Task: estimate the PBE result for cubic TaWNb<sub>2</sub> (F-43m).
Answer: lowest zone-center optical phonon frequency (negative if imaginary) 159.8 cm⁻¹

Task: estimate the PET-OMAD-S (machine-learned potential) result for tetragonal WMoC (I-4m2).
Answer: lowest zone-center optical phonon frequency (negative if imaginary) 108.8 cm⁻¹

Q: What does PBEsol give for trigonal mercury(II) sulfide (P3<sub>1</sub>21)?
A: The lowest zone-center optical phonon frequency (negative if imaginary) is -178.7 cm⁻¹.

Q: What does MACE-MPA-0 (machine-learned potential) give for B2 AuZn (uniaxial strain ε = +1% along [111])?
A: The lowest zone-center optical phonon frequency (negative if imaginary) is 116.4 cm⁻¹.